| Crystal | Symmetry | Functional | Remark | Bulk modulus divided by modulus of rigidity | Compressional wave velocity [km s⁻¹] | Transverse sound velocity [km s⁻¹] | Mean acoustic wave velocity [km s⁻¹] | ΘD [K] | Amorphous limit of the lattice thermal conductivity [W/(m K)] |
|---|---|---|---|---|---|---|---|---|---|
| Ba2S2SiTe2 | P21/m, no. 11 | r2SCAN+rVV10 | - | 1.88 | 3.43 | 1.92 | 2.13 | 201 | 0.41 |
| cavoite (CaO7V3) | - | r2SCAN+U | - | 1.50 | 5.60 | 3.32 | 3.68 | 465 | 1.2 |
| K4Se2SnTe2 | Pnma, no. 62 | r2SCAN+rVV10 | - | 1.87 | 2.75 | 1.54 | 1.71 | 153 | 0.29 |
| BiO3Y | C2/c, no. 15 | r2SCAN | - | 1.76 | 4.15 | 2.36 | 2.62 | 308 | 0.77 |
| Ti2Mn2RhIrSi2 | P-4m2 | r2SCAN | - | 1.84 | 6.85 | 3.85 | 4.28 | 547 | 1.5 |
| Ca2CuPt2 | Immm, no. 71 | r2SCAN | metallic, and in good metals electrons carry most of the heat | 2.45 | 4.04 | 2.08 | 2.33 | 254 | 0.61 |
| CuO2Se2Sr2Zn | P3m1, no. 156 | r2SCAN | - | 2.26 | 4.43 | 2.34 | 2.61 | 286 | 0.68 |
| CaAgGaF6 | P-31c | r2SCAN | - | 3.33 | 4.03 | 1.86 | 2.10 | 257 | 0.73 |
| chromium dichloride (CrCl2) | Pnnm, no. 58 | r2SCAN+U | - | 1.66 | 3.60 | 2.08 | 2.31 | 240 | 0.53 |
| C2Hf4SSn | P-6m2, no. 187 | r2SCAN | metallic, and in good metals electrons carry most of the heat | 1.48 | 5.16 | 3.08 | 3.41 | 402 | 0.99 |
| As3Ca2Cu4Sn | P-4m2, no. 115 | r2SCAN | metallic, and in good metals electrons carry most of the heat | 2.56 | 4.55 | 2.30 | 2.58 | 292 | 0.73 |
| KNaFeSi4O10 | P-1 | r2SCAN+U | - | 1.69 | 5.89 | 3.39 | 3.76 | 467 | 1.2 |
| Ag4CaY3 | P4/mmm, no. 123 | r2SCAN | metallic, and in good metals electrons carry most of the heat | 2.32 | 3.89 | 2.03 | 2.28 | 234 | 0.53 |
| BMo2Ru6 | Fm-3m, no. 225 | r2SCAN | metallic, and in good metals electrons carry most of the heat | 1.88 | 6.81 | 3.80 | 4.23 | 532 | 1.4 |
| sulvanite Cu3VS4 | P-43m | r2SCAN | - | 1.67 | 4.61 | 2.66 | 2.95 | 327 | 0.76 |
| Y2Ag3ScTe6 | C2/m | r2SCAN+rVV10 | - | 4.42 | 3.21 | 1.34 | 1.51 | 148 | 0.36 |